formula & space group & theory & atomic volume [Å^3/atom] \\
\hline
monoclinic GeIr₄Pd₄Si₇ & Pm & r2SCAN & 14.7 \\
AgSe & F-43m & PBE+D4 & 25.6 \\